Calculated properties

- Rb2U3Se8 (C2/m): hybrid DFT (HSE06) calculated least direct gap 0.42 eV
- C3H6P2O3 (Pmn2_1): hybrid DFT (HSE06) calculated least direct gap 6.15 eV, calculated band gap with spin-orbit coupling 6.08 eV
- CoRuAsO6 (P-31c): hybrid DFT (HSE06) calculated least direct gap 1.94 eV
- RbNaWS4 (P2_1/m): r2SCAN+rVV10 calculated least direct gap 2.09 eV, calculated band gap with spin-orbit coupling 2.02 eV
- CsNaHgS2 (Cmme): hybrid DFT (HSE06) calculated least direct gap 3.60 eV, calculated band gap with spin-orbit coupling 3.48 eV, calculated least direct gap with spin-orbit coupling 3.60 eV
- KBa3US6 (R-3c): hybrid DFT (HSE06) calculated least direct gap 2.73 eV
- Ba5V5O14 (P1): hybrid DFT (HSE06) calculated least direct gap 1.11 eV
- SrEuCl2F2 (P4mm): hybrid DFT (HSE06) calculated least direct gap 3.42 eV
- GaTi4Te8 (F-43m): hybrid DFT (HSE06) calculated least direct gap 0.52 eV
- C8H8HgN4S2 (Fdd2): r2SCAN+rVV10 calculated least direct gap 2.90 eV, calculated band gap with spin-orbit coupling 2.81 eV
- Ba2Co2AlF11 (P3_2): r2SCAN+U calculated least direct gap 3.85 eV
- IrIn2Ga (I4_1/amd): DFT (r2SCAN) calculated least direct gap 0.47 eV, calculated band gap with spin-orbit coupling 0.48 eV
- Na2Pt(SeO3)2 (C2/m): hybrid DFT (HSE06) calculated least direct gap 3.47 eV, calculated band gap with spin-orbit coupling 3.34 eV, calculated least direct gap with spin-orbit coupling 3.36 eV
- Mg3(AsO4)2·8H2O (C2/m): hybrid DFT (HSE06) calculated least direct gap 6.35 eV, calculated band gap with spin-orbit coupling 6.35 eV
- CdIn2SiAs4 (I-42m): hybrid DFT (HSE06) calculated least direct gap 0.98 eV, calculated band gap with spin-orbit coupling 0.90 eV
- BaYCuO3 (Cmcm): hybrid DFT (HSE06) calculated least direct gap 4.40 eV, calculated band gap with spin-orbit coupling 4.27 eV
- GaNb3(PO4)6 (R3): hybrid DFT (HSE06) calculated least direct gap 4.63 eV, calculated band gap with spin-orbit coupling 4.58 eV
- MnAu2(CN)8·8H2O (P-1): r2SCAN+rVV10 calculated least direct gap 1.74 eV, calculated band gap with spin-orbit coupling 1.74 eV
- ScInO3 (P6_3/mmc): hybrid DFT (HSE06) calculated least direct gap 3.93 eV, calculated band gap with spin-orbit coupling 3.93 eV
- Cs2RbAlH6 (Fm-3m): hybrid DFT (HSE06) calculated least direct gap 4.26 eV, calculated band gap with spin-orbit coupling 3.86 eV
- GdLuCu2O2S2 (P4mm): hybrid DFT (HSE06) calculated least direct gap 2.56 eV
- NH4ZrSnF7 (Pmna): DFT (r2SCAN) calculated least direct gap 4.48 eV, calculated band gap with spin-orbit coupling 4.33 eV
- KCuO2 (potassium cuprate(III)) (Cmcm): hybrid DFT (HSE06) calculated least direct gap 3.36 eV, calculated band gap with spin-orbit coupling 2.97 eV
- SrCuPuSe3 (Cmcm): hybrid DFT (HSE06) calculated least direct gap 1.39 eV
- kanonaite (MnAlSiO5): r2SCAN+U calculated least direct gap 2.47 eV
- Rb2GeF4 (Cmcm): hybrid DFT (HSE06) calculated least direct gap 3.91 eV, calculated band gap with spin-orbit coupling 3.78 eV
- Rb2Ni(SO4)2·6H2O (P21/c): r2SCAN+U calculated least direct gap 5.22 eV
- NaMgPSO3·9H2O (P2_1): hybrid DFT (HSE06) calculated least direct gap 5.68 eV, calculated band gap with spin-orbit coupling 5.68 eV
- C14H22Cl4N2NiO10 (P-1): r2SCAN+rVV10 calculated least direct gap 3.33 eV
- CaCuO2 (Cmmm): hybrid DFT (HSE06) calculated least direct gap 0.93 eV
- PrTeI (Pmmn): hybrid DFT (HSE06) (remark: 4f levels left out) calculated least direct gap 0.94 eV, calculated band gap with spin-orbit coupling 0.81 eV, calculated least direct gap with spin-orbit coupling 0.81 eV
- Ag2NCl3 (C2/m): hybrid DFT (HSE06) calculated least direct gap 0.57 eV, calculated band gap with spin-orbit coupling 0.44 eV, calculated least direct gap with spin-orbit coupling 0.56 eV